Calculated properties

crystal, method, remark, result
AlWO4 (20-1) [C2/m] with a Nb5Se4 (110) [I4/m] overlayer, r2SCAN+rVV10, this method failed a lab check: work of separation, W_sep 0.857 J/m2
"C2/m ZnV2O6(001) on Fd-3m Si(110), fit 2", r2SCAN+rVV10, -, W_sep 0.851 J/m2; smallest cross-interface atomic separation 1.73 Å; interfacial dipole energy -0.0372 eV
Pnma Cr3C(011) on Pm-3m NdHg(110), r2SCAN+rVV10, -, W_sep 3.19 J/m2; smallest cross-interface atomic separation 2.75 Å; contact potential 1.27 eV
Ni3P (110) [I-4] with a ThGe (100) [Fm-3m] overlayer, r2SCAN+rVV10, -, W_sep 2.50 J/m2; smallest cross-interface atomic separation 2.41 Å; contact potential -1.06 eV
CuGaO2 (01-12) [R-3m] with a ZrSi (010) [Cmcm] overlayer, r2SCAN+rVV10, this method failed a lab check: work of separation, W_sep 1.36 J/m2
P63mc AlN(11-20) on R-3 MgTiO3(01-12), r2SCAN+rVV10, -, W_sep 3.13 J/m2; smallest cross-interface atomic separation 1.80 Å; interfacial dipole energy 0.586 eV
RuAl (100) [Pm-3m] with a TiO (20-1) [C2/m] overlayer, r2SCAN+rVV10, -, W_sep 6.03 J/m2; smallest cross-interface atomic separation 2.08 Å; contact potential -1.58 eV
"PbClF (001) [P4/nmm] with a BAs (110) [F-43m] overlayer, fit 2", r2SCAN+rVV10, -, W_sep 0.208 J/m2; smallest cross-interface atomic separation 3.33 Å; interfacial dipole energy -0.0494 eV
AlInAs2 (112) [P-4m2] [zincblende (110)] with a Ca3WO6 (10-1) [P21/c] overlayer, r2SCAN+rVV10, -, W_sep 1.59 J/m2; smallest cross-interface atomic separation 1.76 Å; interfacial dipole energy -1.39 eV
Ga2O3 (100) [C2/m] with an Y2GeO5 (10-1) [C2/c] overlayer, r2SCAN+rVV10, -, W_sep 0.906 J/m2; smallest cross-interface atomic separation 1.94 Å; interfacial dipole energy -0.308 eV
P63/mmc Zr(0001) on Fm-3m Au(111), r2SCAN+rVV10, -, W_sep 3.68 J/m2; smallest cross-interface atomic separation 2.71 Å; contact potential -0.811 eV
ZnFe2O4 (110) [Fd-3m] with a Mg2GeO4 (110) [Fd-3m] overlayer, r2SCAN+rVV10, -, W_sep 3.78 J/m2; smallest cross-interface atomic separation 1.77 Å; interfacial dipole energy 0.0590 eV